Simulation summary

We ran DFT-r2SCAN on Hf2Co12P7 (No. 174) and found that its mean Bader charge on hafnium atoms is 1.84 e, its mean Bader charge on cobalt atoms is 0.10 e and its mean Bader charge on phosphorus atoms is -0.69 e.

We ran r2SCAN+rVV10 on KHgOCl (No. 51) and found that its nearest-neighbour Hg–O distance is 2.01 angstrom, its nearest-neighbour K–O distance is 2.61 angstrom and its nearest-neighbour K–Cl distance is 3.09 angstrom.

We ran r2SCAN+rVV10 on Sn2Te3 (No. 62) and found that its number of 5s electrons per tin atom in filled states is 1.9, its VBM-referenced center of mass of the occupied Sn 5s partial DOS is -6.50 eV, its number of 5p electrons per tin atom in filled states is 2.0, its number of 5s electrons per tellurium atom in filled states is 1.8, its VBM-referenced center of mass of the occupied Te 5s partial DOS is -11.58 eV and its number of 5p electrons per tellurium atom in filled states is 4.2.

When TaCoB3 (No. 63) is calculated with DFT-r2SCAN, the Ta 5d partial density of states at the Fermi level per eV per Ta atom is 0.36, the Co 3d partial density of states at the Fermi level per eV per Co atom is 0.58 and the B 2p partial density of states at the Fermi level per eV per B atom is 0.070.